First-principles data

the gas-phase ion-pair formation e⁻ + Cu(acac)(OH2) → Cu(acac)⁻ + H2O⁺ + e⁻, acac: acetylacetonato; PBE0-D3(BJ)//ωB97X-D3(BJ) (remark: not checked against measurements); thermochemical threshold energy at 0 K: 12.66 eV
the gas-phase ion-pair formation e⁻ + AgCl(CO) → AgCl⁻ + CO⁺ + e⁻; B2GP-PLYP-D3(BJ)//ωB97X-D3(BJ) (remark: not checked against measurements); thermochemical threshold energy at 0 K: 13.67 eV
gas-phase dissociative electron attachment e⁻ + Ir(hfac) → Ir⁻ + hfac, hfac: hexafluoroacetylacetonato; PBE0-D3(BJ)//ωB97X-D3(BJ) (remark: not checked against measurements); thermochemical threshold energy at 0 K: 2.03 eV
reaction TaO(NH2)(g) + e⁻ → Ta(NH2)(g) + O⁻(g); B2GP-PLYP-D3(BJ)//ωB97X-D3(BJ) (remark: not checked against measurements; spin-contaminated); thermochemical threshold energy at 0 K: 6.77 eV